When an S-decorated regular Si-Si bond near the SiO$_{2}$/Si(001) interface (0.2 Å into the amorphous SiO2 from interface 2) is calculated with HSE (remark: one site in one model; a metastable level; includes a wider rearrangement of the stack; this method missed its lab check), the +2/+1 CTL with respect to the VBM of Si is 0.14 eV.